Relaxed structures from a DFT study of Nb on Ga's site in GaAl7N8 (Cm)

They can include metastable forms and reference structures, such as a clean host or a free molecule. Learned potentials proposed many of the starting structures, and made any amorphous part.

A periodic cell (Al28Ga3N32Nb, charge +2), relaxed in r2SCAN with forces of up to 0.39 eV/Å left:
64
Lattice="-5.0094 -6.2314 -5.3961 5.0094 -6.2314 5.3961 -5.0098 -6.2314 5.3975" pbc="T T T"
Al -5.019 -7.806 -2.632
N -4.378 -9.357 -1.836
Al -2.487 -9.346 -1.803
N -4.414 -6.229 -1.813
Al -2.504 -6.231 -1.802
Al -2.486 -3.113 -1.802
N -6.958 -12.461 0.001
Al -5.014 -12.461 0.002
N -6.964 -9.341 -0.004
Ga -5.01 -9.347 -0.009
N -1.898 -9.349 0.001
Al -5.003 -6.231 -0.002
N -1.953 -6.23 -0.006
Ga -0.005 -6.23 -0.003
N -1.899 -3.11 0.002
Al -7.443 -10.879 0.921
N -4.404 -10.939 0.921
Al -2.529 -10.853 0.933
N 0.619 -10.848 0.928
N -4.389 -7.759 0.905
Al -2.498 -7.783 0.896
N 0.621 -7.809 0.928
Al -2.498 -4.677 0.897
N 0.621 -4.65 0.928
N 0.621 -1.614 0.93
Al -5.02 -7.837 2.65
N -6.903 -14.018 2.704
Al -5.001 -14.007 2.709
N -1.894 -14.022 2.701
N -6.905 -10.905 2.704
Al -5.002 -10.916 2.71
N -1.894 -10.898 2.7
N -1.898 -7.797 2.694
Al 0.005 -7.791 2.698
N -1.898 -4.663 2.695
Al 0.005 -4.668 2.698
Al -0.009 -10.885 2.764
N -4.376 -6.229 3.527
Al 2.471 -6.23 3.535
N -4.416 -15.58 3.595
Al -2.511 -15.579 3.592
N -4.381 -12.461 3.563
Al -2.492 -12.46 3.602
N -4.416 -9.343 3.595
Al -2.511 -9.343 3.594
N 0.632 -9.334 3.56
Al -2.418 -6.23 3.56
N 0.585 -6.23 3.603
Al -5.017 -15.508 5.377
N -1.895 -12.461 5.395
Al -5.017 -9.414 5.377
N -1.954 -9.351 5.393
Ga 0 -9.343 5.388
Nb -4.96 -6.233 5.394
N 3.094 -6.228 5.393
Al -2.499 -14.008 6.292
Al -2.499 -10.914 6.293
N 0.62 -10.934 6.299
Al -2.434 -7.813 6.317
N 0.607 -7.751 6.317
Al 2.482 -7.836 6.329
Al -0.009 -10.854 8.043
N -1.894 -14.014 8.096
N -1.893 -10.908 8.096

A periodic cell (Al28Ga3N32Nb, atomic moments summing to 1.5 μB), relaxed in r2SCAN:
64
Lattice="-5.0094 -6.2314 -5.3961 5.0094 -6.2314 5.3961 -5.0098 -6.2314 5.3975" pbc="T T T"
Al -5.025 -7.823 -2.658
N -4.378 -9.367 -1.82
Al -2.489 -9.352 -1.796
N -4.425 -6.23 -1.816
Al -2.517 -6.23 -1.808
Al -2.489 -3.107 -1.796
N -7.004 -12.461 0.002
Al -5.023 -12.461 0.003
Ga -5.009 -9.361 -0.006
N -6.956 -9.335 -0.009
N -1.908 -9.345 0.003
Al -0.012 -9.302 0.007
Al -5.002 -6.23 -0.006
N -1.969 -6.23 -0.004
Ga -0.016 -6.23 -0.007
Al -0.012 -3.157 0.007
N -1.908 -3.114 0.003
Al -7.494 -10.855 0.94
N -4.407 -10.941 0.93
Al -2.493 -10.916 0.898
N -4.397 -7.771 0.888
Al -2.508 -7.795 0.898
N 0.616 -7.792 0.912
Al -2.508 -4.664 0.898
N 0.617 -4.668 0.912
N 0.648 -10.721 1.011
N 0.649 -1.739 1.01
Al -5.025 -7.802 2.65
N -6.892 -14.017 2.721
Al -4.998 -14.016 2.71
N -1.91 -14.027 2.707
N -6.893 -10.905 2.721
Al -4.998 -10.906 2.71
N -1.91 -10.895 2.707
Al -0.016 -10.868 2.739
N -1.882 -7.804 2.687
Al 0.015 -7.789 2.692
N -1.881 -4.655 2.687
Al 0.015 -4.671 2.692
N -4.344 -6.23 3.371
Al -2.465 -6.23 3.53
N -4.423 -15.589 3.599
Al -2.517 -15.584 3.591
N -4.381 -12.461 3.562
Al -2.488 -12.461 3.595
N -4.423 -9.333 3.599
Al -2.517 -9.338 3.591
N 0.631 -9.324 3.576
N 0.578 -6.23 3.598
Al 2.503 -6.23 3.606
N -1.895 -12.461 5.393
N -1.947 -9.356 5.387
Ga 0 -9.33 5.39
Nb -4.742 -6.229 5.391
N 3.059 -6.23 5.393
Al -2.505 -14.008 6.292
Al -2.505 -10.914 6.292
N 0.613 -10.92 6.284
Al -2.484 -7.836 6.336
N 0.602 -7.75 6.326
Al 2.516 -7.774 6.294
Al -0.015 -10.889 8.046
N -1.909 -14.016 8.087
N -1.908 -10.906 8.087

A periodic cell (Al28Ga3N32Nb, charge -2), relaxed in r2SCAN with forces of up to 0.32 eV/Å left:
64
Lattice="-5.0094 -6.2314 -5.3961 5.0094 -6.2314 5.3961 -5.0098 -6.2314 5.3975" pbc="T T T"
Al -5.037 -7.835 -2.645
Al -2.534 -6.231 -1.857
Al -7.531 -9.388 -1.778
N -4.38 -9.379 -1.798
Al -2.493 -9.338 -1.807
N -4.442 -6.231 -1.797
Al -2.493 -3.123 -1.807
Nb -9.48 -12.462 0.005
N -1.885 -12.462 0.012
N -6.955 -9.354 0.013
Ga -5.015 -9.393 0.011
N -1.916 -9.324 -0.008
Al -0.024 -9.299 0.013
Al -5.006 -6.231 0.011
N -1.988 -6.23 -0.021
Ga -0.034 -6.231 -0.014
Al -0.024 -3.162 0.013
N -1.916 -3.137 -0.007
Al -7.558 -10.94 0.913
N -4.339 -10.941 0.942
Al -2.425 -10.92 0.904
N -4.406 -7.786 0.883
Al -2.519 -7.789 0.903
N 0.612 -7.775 0.906
Al -2.519 -4.672 0.903
N 0.612 -4.686 0.906
N 0.605 -10.628 1.069
N 0.605 -1.833 1.069
N -6.878 -14.019 2.712
Al -4.99 -14.015 2.697
N -1.918 -14.038 2.746
N -6.878 -10.905 2.712
Al -4.99 -10.909 2.697
N -1.918 -10.886 2.746
Al -5.027 -7.801 2.658
N -1.866 -7.799 2.679
Al 0.026 -7.781 2.698
N -1.866 -4.662 2.679
Al 0.026 -4.681 2.698
Al -0.028 -10.858 2.751
N -4.345 -6.23 3.284
N -4.426 -15.585 3.601
N -4.381 -12.462 3.565
Al -2.49 -12.462 3.612
N -4.425 -9.339 3.601
Al -2.521 -9.305 3.619
N 0.629 -9.314 3.598
Al -2.49 -6.23 3.583
N 0.647 -6.231 3.587
Al 2.565 -6.231 3.629
N -1.9 -12.462 5.413
N -1.946 -9.338 5.409
Ga -0.005 -9.3 5.407
N -1.8 -6.23 5.365
Al 0.054 -6.231 5.396
Al -2.511 -14.028 6.299
Al -2.511 -10.896 6.299
N 0.603 -10.907 6.28
Al -2.549 -7.752 6.309
N 0.67 -7.752 6.338
Al 2.584 -7.772 6.3
N -1.908 -14.031 8.088
N -1.907 -10.893 8.088
Al -0.017 -10.892 8.054

A periodic cell (Al28Ga3N32Nb, charge -2, atomic moments summing to 1.3 μB), relaxed in r2SCAN with forces of up to 0.31 eV/Å left:
64
Lattice="-5.0094 -6.2314 -5.3961 5.0094 -6.2314 5.3961 -5.0098 -6.2314 5.3975" pbc="T T T"
Al -4.962 -7.792 -2.694
Al -7.511 -9.367 -1.812
N -4.381 -9.363 -1.82
Al -2.492 -9.346 -1.805
N -4.417 -6.241 -1.75
Al -2.512 -6.242 -1.786
Al -2.493 -3.137 -1.805
N -2.393 -12.469 0.007
N -6.956 -9.367 -0.024
Ga -5.024 -9.336 0.005
N -1.938 -9.315 0.005
Al -5.019 -6.242 0.041
N -1.964 -6.241 0.012
Ga -0.008 -6.24 -0.004
N -1.94 -3.168 0.004
Al -7.461 -10.946 0.914
Al -2.555 -10.844 0.916
N 0.591 -7.861 0.869
N -4.416 -7.768 0.942
Al -2.522 -7.783 0.922
Al -2.522 -4.699 0.922
N 0.591 -4.619 0.869
N -4.434 -10.894 0.956
N 0.737 -10.858 1.017
N 0.74 -1.624 1.017
N -6.878 -14.014 2.735
Al -5.002 -14.036 2.728
N -1.875 -14.037 2.694
N -6.88 -10.933 2.734
Al -5.003 -10.911 2.728
N -1.876 -10.908 2.694
Al 0.046 -10.922 2.703
N -1.864 -7.821 2.689
Al 0.016 -7.826 2.655
N -1.863 -4.662 2.689
Al 0.016 -4.656 2.656
Al -5.02 -7.774 2.766
N -4.225 -6.241 3.423
N 0.564 -6.241 3.507
Al 2.468 -6.241 3.509
N -4.392 -15.579 3.588
N -4.364 -12.473 3.554
Al -2.473 -12.473 3.578
N -4.393 -9.367 3.588
N 0.628 -9.351 3.575
Al -2.502 -9.347 3.586
Al -2.405 -6.241 3.604
Nb 4.611 -6.242 5.238
Al -5.019 -15.732 5.385
N -1.919 -12.472 5.389
Ga -0.013 -9.378 5.4
N -1.945 -9.347 5.373
Al -5.02 -9.21 5.384
N -1.786 -6.241 5.397
Al 0.154 -6.241 5.386
Al -2.535 -14.055 6.26
Al -2.535 -10.889 6.26
N 0.593 -10.947 6.337
Al 2.458 -7.867 6.31
Al -2.449 -7.769 6.311
N 0.577 -7.819 6.351
N -1.939 -14.061 8.04
N -1.938 -10.885 8.041
Al -0.009 -10.94 8.161

A periodic cell (Al28Ga3N32Nb, charge -4), relaxed in r2SCAN with forces of up to 0.19 eV/Å left:
64
Lattice="-5.0094 -6.2314 -5.3961 5.0094 -6.2314 5.3961 -5.0098 -6.2314 5.3975" pbc="T T T"
Al -4.966 -7.782 -2.705
Al -7.508 -9.395 -1.834
N -4.391 -9.332 -1.805
Al -2.509 -9.336 -1.818
Al -2.522 -6.243 -1.781
Al -2.511 -3.149 -1.818
N -4.426 -6.241 -1.735
N -6.954 -9.387 -0.057
N -6.721 -12.472 0.025
Ga -5.027 -9.3 0.032
N -1.967 -9.296 0.006
N -1.988 -6.244 0.016
Ga -0.03 -6.237 -0.018
N -1.976 -3.197 0.005
N -2.47 -12.463 0.054
N 0.565 -7.875 0.814
N 0.563 -4.6 0.814
Al -7.454 -10.952 0.902
Al -2.558 -10.822 0.928
N -4.432 -10.872 0.958
N 0.746 -10.851 1.014
Al -2.554 -7.772 0.957
N -4.447 -7.747 1.003
Al -2.555 -4.715 0.957
N 0.757 -1.63 1.02
Al 0.086 -7.838 2.635
Al 0.085 -4.644 2.634
Al -4.999 -14.051 2.72
N -6.875 -14 2.738
N -1.874 -14.044 2.7
N -6.881 -10.948 2.735
Al -5.004 -10.895 2.721
N -1.876 -10.903 2.7
Al 0.041 -10.932 2.69
N -1.788 -7.832 2.673
N -1.789 -4.652 2.673
Al -5.104 -7.672 2.973
N -4.37 -12.473 3.535
N -4.033 -6.243 3.464
N 0.617 -6.241 3.482
Al 2.606 -6.241 3.474
N -4.377 -15.573 3.573
Al -2.478 -12.474 3.564
N -4.375 -9.376 3.57
N 0.617 -9.383 3.589
Al -2.498 -9.32 3.565
Al -2.274 -6.243 3.61
Nb 4.502 -6.244 5.248
Al -5.044 -15.784 5.341
N -1.939 -9.326 5.34
Al -5.054 -9.138 5.333
N -1.941 -12.472 5.371
Ga -0.012 -9.414 5.428
Al 0.266 -6.241 5.375
Al -0.026 -12.473 5.476
Al -2.57 -14.083 6.208
Al -2.571 -10.859 6.208
Al 2.465 -7.887 6.315
Al -2.437 -7.763 6.3
N 0.561 -10.97 6.402
N 0.585 -7.841 6.354
N -2.033 -14.138 7.955
N -2.031 -10.809 7.955
Al -0.092 -11.046 8.363

A periodic cell (Al28Ga3N32Nb, charge -4, atomic moments summing to 1.2 μB), relaxed in r2SCAN with forces of up to 0.64 eV/Å left:
64
Lattice="-5.0094 -6.2314 -5.3961 5.0094 -6.2314 5.3961 -5.0098 -6.2314 5.3975" pbc="T T T"
Al -4.971 -7.801 -2.68
Al -7.517 -9.389 -1.843
N -4.392 -9.347 -1.788
Al -2.512 -9.343 -1.809
Al -2.523 -6.252 -1.78
Al -2.53 -3.165 -1.82
N -4.429 -6.241 -1.737
N -6.966 -9.379 -0.062
Al -0.088 -2.851 -0.086
N -6.718 -12.474 0.03
N -2.486 -12.44 0.036
Al -0.032 -9.487 -0.027
Ga -5.037 -9.306 0.045
N -1.963 -9.307 0.007
N -1.994 -6.257 0.018
Ga -0.037 -6.211 -0.018
N -2.015 -3.23 -0.009
N 0.556 -7.845 0.822
N 0.557 -4.586 0.825
Al -7.446 -10.947 0.904
Al -2.55 -10.851 0.905
Al -2.557 -4.723 0.947
N -4.441 -10.864 0.967
N 0.747 -10.804 1.032
Al -2.557 -7.785 0.957
N -4.454 -7.743 1.006
N 0.778 -1.637 1.065
Al 0.075 -7.828 2.644
Al 0.072 -4.648 2.638
Al -4.992 -14.054 2.718
N -6.869 -14.011 2.747
N -1.876 -14.042 2.683
N -6.887 -10.959 2.735
Al -5.005 -10.9 2.724
N -1.872 -10.915 2.686
Al 0.035 -10.919 2.705
N -1.808 -7.835 2.68
N -1.805 -4.654 2.671
Al -5.133 -7.698 2.96
N -4.374 -12.479 3.539
Al 2.63 -6.273 3.526
N -4.04 -6.208 3.463
N 0.601 -6.24 3.484
N -4.397 -15.591 3.582
Al -2.484 -12.477 3.556
N -4.368 -9.39 3.564
N 0.599 -9.375 3.594
Al -2.502 -9.339 3.57
Al -2.265 -6.24 3.617
Nb 4.72 -6.263 5.212
N -1.948 -12.47 5.37
Ga -0.009 -9.398 5.431
N -1.94 -9.336 5.353
Al 0.296 -6.239 5.384
Al -0.038 -12.481 5.464
Al -2.58 -14.076 6.211
Al -2.58 -10.863 6.228
Al 2.516 -7.852 6.249
Al -2.419 -7.768 6.312
N 0.556 -10.976 6.382
N 0.598 -7.848 6.359
N -2.067 -14.156 7.954
N -2.015 -10.828 7.986
Al -0.075 -11.019 8.242

A periodic cell (Al28Ga3N32Nb, charge -4, atomic moments summing to 2.2 μB), relaxed in r2SCAN with forces of up to 0.41 eV/Å left:
64
Lattice="-5.0094 -6.2314 -5.3961 5.0094 -6.2314 5.3961 -5.0098 -6.2314 5.3975" pbc="T T T"
Al -5.022 -7.737 -2.77
Al -7.524 -9.392 -1.816
N -4.397 -9.319 -1.835
Al -2.518 -9.342 -1.814
Al -2.526 -6.25 -1.787
Al -2.54 -3.169 -1.829
N -4.419 -6.244 -1.749
N -6.941 -9.37 -0.052
N -6.716 -12.473 0.02
N -2.558 -12.46 0.032
Al -0.033 -9.464 -0.028
Ga -5.015 -9.293 0.009
N -1.966 -9.303 0.004
N -1.986 -6.242 0.016
Ga -0.035 -6.234 -0.019
N -1.972 -3.184 -0.008
Al -0.038 -3.006 -0.03
N 0.567 -7.844 0.829
N 0.585 -4.633 0.846
Al -7.42 -10.937 0.895
Al -2.529 -10.873 0.92
Al -2.543 -4.7 0.939
N -4.441 -10.844 0.964
N 0.79 -10.753 0.989
Al -2.555 -7.78 0.953
N -4.444 -7.736 0.989
N 0.793 -1.708 0.989
Al -0.019 -10.982 2.62
Al 0.063 -7.84 2.646
Al -5.001 -14.051 2.717
N -1.932 -14.057 2.732
N -6.878 -14.011 2.736
N -6.883 -10.954 2.733
Al -5.006 -10.879 2.719
N -1.936 -10.886 2.731
N -1.819 -7.833 2.683
N -1.81 -4.644 2.67
Al 0.065 -4.65 2.653
Al -5.114 -7.662 2.918
N -4.391 -12.466 3.54
N -4.054 -6.207 3.451
N 0.595 -6.247 3.476
N -4.407 -15.59 3.586
Al -2.5 -12.471 3.575
N 0.592 -9.405 3.562
N -4.411 -9.345 3.592
Al -2.522 -9.322 3.59
Al 2.617 -6.285 3.566
Al -2.28 -6.235 3.609
N -1.935 -12.475 5.383
Al -0.02 -12.475 5.442
N -1.932 -9.353 5.363
Ga -0.005 -9.405 5.397
Nb 4.695 -6.255 5.351
Al 0.31 -6.236 5.386
Al -2.561 -14.078 6.227
Al -2.542 -10.885 6.251
Al -2.404 -7.777 6.295
Al 2.494 -7.832 6.308
N 0.575 -10.965 6.368
N 0.577 -7.861 6.359
N -2.039 -14.141 7.978
N -1.971 -10.861 8.018
Al -0.037 -11.003 8.236

A periodic cell (Al28Ga3N32Nb, charge -3, atomic moments summing to 2.8 μB), relaxed in r2SCAN with forces of up to 0.32 eV/Å left:
64
Lattice="-5.0094 -6.2314 -5.3961 5.0094 -6.2314 5.3961 -5.0098 -6.2314 5.3975" pbc="T T T"
Al -5.018 -7.742 -2.76
Al -7.523 -9.374 -1.799
N -4.397 -9.336 -1.841
Al -2.513 -9.342 -1.81
N -4.409 -6.241 -1.75
Al -2.516 -6.242 -1.788
Al -2.512 -3.14 -1.81
Al -0.023 -9.461 -0.018
N -6.936 -9.354 -0.024
Ga -5.006 -9.325 -0.007
N -1.954 -9.311 0.002
N -1.973 -6.241 0.016
Ga -0.02 -6.241 -0.007
N -1.954 -3.171 0.002
Al -0.023 -3.021 -0.018
Al -7.419 -10.929 0.907
Al -2.513 -10.891 0.908
N -4.425 -7.761 0.95
Al -2.537 -7.788 0.93
N 0.59 -7.846 0.863
Al -2.536 -4.695 0.93
N 0.59 -4.636 0.863
N -4.432 -10.876 0.958
N 0.794 -10.762 1
N 0.794 -1.721 1
Al -0.009 -10.972 2.636
N -1.928 -14.053 2.729
N -6.874 -14.013 2.737
Al -4.995 -14.044 2.721
N -6.874 -10.932 2.737
Al -4.995 -10.901 2.72
N -1.928 -10.892 2.729
N -1.863 -7.826 2.688
Al 0.016 -7.834 2.653
N -1.862 -4.656 2.688
Al 0.016 -4.648 2.654
Al -5.032 -7.758 2.791
N -4.194 -6.241 3.41
N 0.554 -6.241 3.482
Al 2.482 -6.241 3.543
N -4.402 -15.584 3.592
N -4.382 -12.473 3.554
Al -2.491 -12.473 3.585
N -4.402 -9.361 3.592
N 0.612 -9.378 3.555
Al -2.514 -9.339 3.597
Al -2.387 -6.241 3.602
N -1.923 -12.472 5.394
Al -0.01 -12.473 5.431
N -1.926 -9.359 5.372
Ga 0.003 -9.389 5.388
N -1.762 -6.241 5.399
Al 0.226 -6.242 5.382
N 2.514 -6.241 5.373
Nb 4.726 -6.241 5.387
Al -2.533 -14.054 6.263
N 0.584 -10.953 6.345
Al -2.533 -10.89 6.262
Al -2.409 -7.785 6.303
Al 2.497 -7.822 6.305
N 0.578 -7.838 6.354
N -1.949 -14.056 8.044
N -1.949 -10.889 8.044
Al -0.022 -10.955 8.186

A periodic cell (Al28Ga3N32Nb, charge -1, atomic moments summing to 0.8 μB), relaxed in r2SCAN:
64
Lattice="-5.0094 -6.2314 -5.3961 5.0094 -6.2314 5.3961 -5.0098 -6.2314 5.3975" pbc="T T T"
Al -5.027 -7.829 -2.659
Al -7.52 -9.367 -1.79
N -4.377 -9.371 -1.809
Al -2.489 -9.349 -1.798
N -4.435 -6.231 -1.808
Al -2.528 -6.231 -1.838
Al -2.489 -3.112 -1.798
N -1.897 -12.462 0.017
N -6.953 -9.354 0.008
Ga -5.009 -9.373 0.005
N -1.913 -9.335 -0.001
Al -0.02 -9.289 0
Al -5.003 -6.23 0.004
N -1.979 -6.231 -0.015
Ga -0.023 -6.231 -0.013
Al -0.02 -3.173 0.001
N -1.913 -3.126 -0.001
Nb -9.572 -12.462 0.069
N -4.373 -10.944 0.932
Al -2.456 -10.924 0.902
N -4.4 -7.775 0.892
Al -2.513 -7.793 0.9
N 0.617 -7.781 0.908
Al -2.513 -4.668 0.9
N 0.617 -4.681 0.908
Al -7.519 -10.908 0.954
N 0.635 -10.649 1.029
N 0.635 -1.812 1.029
N -6.874 -14.022 2.728
Al -4.984 -14.017 2.702
N -1.909 -14.035 2.726
N -6.875 -10.901 2.728
Al -4.985 -10.907 2.703
N -1.909 -10.889 2.726
Al -0.018 -10.864 2.737
Al -5.021 -7.793 2.666
N -1.871 -7.803 2.683
Al 0.026 -7.784 2.695
N -1.871 -4.657 2.683
Al 0.026 -4.678 2.695
N -4.338 -6.23 3.352
Al -2.477 -6.231 3.541
N -4.416 -15.587 3.599
N -4.373 -12.462 3.561
Al -2.481 -12.462 3.603
N -4.416 -9.337 3.599
Al -2.511 -9.325 3.607
N 0.632 -9.322 3.587
N 0.623 -6.231 3.592
Al 2.548 -6.231 3.63
N -1.895 -12.462 5.404
N -1.944 -9.338 5.404
Ga 0 -9.319 5.401
N -1.902 -6.23 5.36
Al 0.018 -6.231 5.391
Al -2.504 -14.02 6.298
Al -2.504 -10.904 6.298
N 0.609 -10.917 6.288
Al 2.553 -7.769 6.299
N 0.637 -7.749 6.328
Al -2.51 -7.785 6.35
N -1.904 -14.022 8.092
N -1.904 -10.901 8.092
Al -0.012 -10.9 8.062

A periodic cell (Al28Ga3N32Nb, charge +1, atomic moments summing to 0.8 μB), relaxed in r2SCAN with forces of up to 0.42 eV/Å left:
64
Lattice="-5.0094 -6.2314 -5.3961 5.0094 -6.2314 5.3961 -5.0098 -6.2314 5.3975" pbc="T T T"
Al -5.018 -7.822 -2.653
N -4.376 -9.365 -1.832
Al -2.486 -9.353 -1.801
N -4.418 -6.231 -1.828
Al -2.509 -6.23 -1.806
Al -2.487 -3.106 -1.799
N -6.993 -12.46 0.007
Al -5.025 -12.462 0.002
N -1.945 -12.454 0.014
Nb -9.87 -12.443 0.044
N -6.962 -9.335 -0.007
Ga -5.009 -9.349 -0.01
N -1.906 -9.343 0.001
Al -4.999 -6.232 -0.011
N -1.958 -6.229 -0.007
Ga -0.007 -6.229 -0.008
N -1.906 -3.113 0.002
Al -7.463 -10.861 0.931
N -4.412 -10.94 0.919
Al -2.52 -10.882 0.919
N -4.393 -7.763 0.896
Al -2.504 -7.787 0.898
N 0.619 -7.794 0.921
Al -2.503 -4.671 0.897
N 0.62 -4.663 0.92
N 0.634 -1.698 0.948
N 0.624 -10.758 0.963
N -6.9 -14.019 2.711
Al -5 -14.013 2.704
N -1.898 -14.027 2.702
N -6.902 -10.903 2.712
Al -5.001 -10.913 2.705
N -1.9 -10.895 2.704
Al -5.02 -7.814 2.655
N -1.886 -7.8 2.69
Al 0.012 -7.785 2.697
N -1.888 -4.661 2.691
Al 0.011 -4.675 2.695
Al -0.012 -10.869 2.759
N -4.35 -6.242 3.46
Al -2.447 -6.231 3.546
N -4.419 -15.584 3.591
Al -2.512 -15.582 3.589
N -4.38 -12.464 3.558
Al -2.487 -12.462 3.598
N -4.419 -9.346 3.589
Al -2.514 -9.341 3.591
N 0.633 -9.325 3.57
N 0.583 -6.23 3.606
Al 2.495 -6.227 3.584
Al -5.024 -15.5 5.379
N -1.891 -12.462 5.392
Al -5.022 -9.415 5.379
N -1.949 -9.357 5.39
Ga 0.002 -9.342 5.393
Al -2.5 -14.004 6.295
Al -2.499 -10.918 6.294
N 0.618 -10.934 6.293
Al -2.459 -7.83 6.326
N 0.601 -7.751 6.317
Al 2.496 -7.801 6.313
N -1.9 -14.012 8.094
N -1.897 -10.911 8.093
Al -0.007 -10.889 8.053

A periodic cell (Al28Ga3N32Nb, charge -1, atomic moments summing to 2 μB), relaxed in r2SCAN:
64
Lattice="-5.0094 -6.2314 -5.3961 5.0094 -6.2314 5.3961 -5.0098 -6.2314 5.3975" pbc="T T T"
Al -5.009 -7.791 -2.696
N -4.393 -9.352 -1.84
Al -2.504 -9.336 -1.812
N -4.43 -6.222 -1.784
Al -2.527 -6.217 -1.8
N -6.946 -12.445 -0.008
N -6.958 -9.331 -0.014
Ga -5.016 -9.347 -0.025
N -1.941 -9.321 -0.008
N -1.977 -6.216 0.001
Ga -0.02 -6.239 -0.011
N -1.916 -3.109 0.009
Al -0.004 -3.113 0.009
Al -7.473 -10.868 0.938
N -4.427 -10.919 0.928
Al -2.519 -10.89 0.883
N -4.405 -7.77 0.879
Al -2.514 -7.782 0.896
N 0.598 -7.823 0.885
Al -2.531 -4.657 0.911
N 0.601 -4.657 0.892
N 0.634 -1.675 0.976
N 0.71 -10.726 1.075
Al -5.011 -7.813 2.643
N -6.914 -13.995 2.707
Al -5.018 -13.995 2.7
N -1.898 -14.011 2.699
N -6.887 -10.896 2.733
Al -5.003 -10.898 2.711
N -1.901 -10.89 2.693
N -1.872 -7.809 2.676
Al 0.014 -7.803 2.67
Al 0.005 -4.657 2.671
N -1.884 -4.646 2.688
Al 0.005 -10.868 2.755
N -4.282 -6.284 3.34
Al -2.441 -6.234 3.542
Al -2.513 -15.564 3.584
N -4.395 -15.523 3.562
Al -2.489 -12.455 3.586
N -4.383 -12.448 3.554
N -4.422 -9.34 3.591
Al -2.518 -9.333 3.58
N 0.628 -9.316 3.599
Al 2.517 -9.33 3.606
N 0.557 -6.226 3.561
Al 2.474 -6.207 3.581
Nb -5.005 -18.53 5.285
Al -5.029 -15.642 5.361
N -1.912 -12.454 5.39
Al -0.005 -12.448 5.415
N -1.97 -9.335 5.377
Ga -0.023 -9.334 5.415
Al 0.013 -6.223 5.384
N 2.884 -6.247 5.395
Al -2.526 -14.013 6.283
Al -2.521 -10.895 6.277
N 0.587 -10.912 6.327
Al -2.524 -7.787 6.306
Al 2.475 -7.794 6.308
N 0.576 -7.749 6.325
N -1.908 -14.007 8.085
N -1.944 -10.886 8.062
Al -0.027 -10.903 8.161

A periodic cell (Al28Ga3N32Nb, charge -1, atomic moments summing to 0.7 μB), relaxed in r2SCAN with forces of up to 0.37 eV/Å left:
64
Lattice="-5.0094 -6.2314 -5.3961 5.0094 -6.2314 5.3961 -5.0098 -6.2314 5.3975" pbc="T T T"
Al -5.052 -7.822 -2.66
N -4.392 -9.366 -1.818
Al -2.506 -9.336 -1.808
N -4.445 -6.224 -1.813
Al -2.536 -6.219 -1.829
Nb -9.574 -12.398 -0.053
Al -5.02 -12.457 0.002
N -1.919 -12.451 -0.008
Ga -5.019 -9.368 -0.008
N -6.963 -9.325 -0.01
N -1.928 -9.327 -0.006
Al -0.035 -9.298 0.006
N -1.992 -6.22 -0.016
Ga -0.041 -6.222 -0.018
Al -0.037 -3.15 0.005
N -1.93 -3.116 -0.011
Al -7.533 -10.86 0.909
N -4.394 -10.937 0.927
Al -2.476 -10.914 0.888
N -4.414 -7.771 0.872
Al -2.527 -7.783 0.896
N 0.598 -7.774 0.906
Al -2.53 -4.655 0.893
N 0.599 -4.671 0.904
N 0.595 -1.777 1.035
N 0.626 -10.652 1.067
Al -5.047 -7.812 2.634
N -6.91 -14.006 2.701
Al -5.014 -14.007 2.697
N -1.934 -14.023 2.72
N -6.901 -10.896 2.704
Al -5.009 -10.903 2.698
N -1.932 -10.884 2.719
N -1.886 -7.788 2.679
Al 0.007 -7.776 2.692
Al 0.007 -4.666 2.688
N -1.887 -4.647 2.674
Al -0.041 -10.854 2.758
N -4.354 -6.241 3.284
Al -2.489 -6.208 3.545
N -4.445 -15.581 3.593
Al -2.541 -15.593 3.597
N -4.399 -12.455 3.558
Al -2.508 -12.455 3.596
N -4.44 -9.332 3.591
Al -2.535 -9.314 3.592
N 0.614 -9.307 3.586
Al 2.501 -9.338 3.588
N 0.591 -6.221 3.596
Al 2.518 -6.218 3.613
N -1.911 -12.45 5.394
Al -0.007 -12.453 5.389
N -1.968 -9.336 5.388
Ga -0.021 -9.304 5.396
N -1.933 -6.225 5.392
Al -2.525 -14.003 6.286
Al -2.525 -10.897 6.285
N 0.591 -10.903 6.275
Al -2.557 -7.797 6.311
Al 2.54 -7.761 6.287
N 0.62 -7.742 6.327
Al -0.039 -10.883 8.044
N -1.928 -14.016 8.077
N -1.929 -10.891 8.076

A periodic cell (Al28Ga3N32Nb, charge -1, atomic moments summing to 1.9 μB), relaxed in r2SCAN:
64
Lattice="-5.0094 -6.2314 -5.3961 5.0094 -6.2314 5.3961 -5.0098 -6.2314 5.3975" pbc="T T T"
Al -5.011 -7.798 -2.66
N -4.38 -9.36 -1.81
Al -2.493 -9.349 -1.792
N -4.421 -6.23 -1.772
Al -2.521 -6.229 -1.79
Al -2.493 -3.11 -1.791
N -2.062 -12.461 0.029
N -6.965 -9.351 -0.003
Ga -5.019 -9.366 -0.001
Al -0.009 -9.386 0.009
N -1.916 -9.349 0.008
Al -5.003 -6.229 0.023
N -1.971 -6.229 0.011
Ga -0.015 -6.231 0
N -1.916 -3.11 0.009
Al -0.009 -3.077 0.011
Al -7.515 -10.885 0.943
N -4.418 -10.936 0.943
Al -2.505 -10.911 0.914
N -4.402 -7.786 0.894
Al -2.51 -7.801 0.904
N 0.609 -7.816 0.893
Al -2.511 -4.658 0.905
N 0.609 -4.646 0.894
N 0.658 -10.767 1.047
N 0.657 -1.692 1.045
N -6.892 -14.009 2.731
Al -5.001 -14.012 2.72
N -1.903 -14.025 2.719
N -6.891 -10.912 2.731
Al -5.001 -10.909 2.72
N -1.904 -10.896 2.72
Al -0.002 -10.893 2.737
Al -5.027 -7.81 2.668
N -1.854 -7.822 2.68
Al 0.033 -7.806 2.679
Al 0.033 -4.654 2.679
N -1.855 -4.638 2.68
N -4.23 -6.232 3.257
Al -2.387 -6.23 3.515
N -4.409 -15.571 3.594
Al -2.51 -15.582 3.595
N -4.379 -12.461 3.568
Al -2.486 -12.461 3.599
N -4.41 -9.349 3.596
Al -2.511 -9.34 3.595
N 0.63 -9.331 3.587
N 0.579 -6.23 3.576
Al 2.519 -6.229 3.618
Nb -4.863 -6.227 5.161
N -1.902 -12.461 5.401
N -1.956 -9.34 5.393
Ga -0.01 -9.326 5.396
N -1.953 -6.23 5.385
Al 0.018 -6.23 5.395
Al -2.517 -14.02 6.285
Al -2.516 -10.903 6.285
N 0.606 -10.905 6.293
Al -2.505 -7.806 6.339
N 0.591 -7.755 6.339
Al 2.504 -7.779 6.311
N -1.922 -14.024 8.076
N -1.923 -10.897 8.074
Al -0.018 -10.883 8.069
